Compound	Space group	System	Method	RT width of the acceptor PL band [eV]	Total Huang-Rhys (HR) factor of the defect centre
monoclinic NbLi$_2$PN$_4$	#7	C incorporated on the N sublattice	the study of a defect (r2SCAN, along one configuration coordinate)	0.55	7.6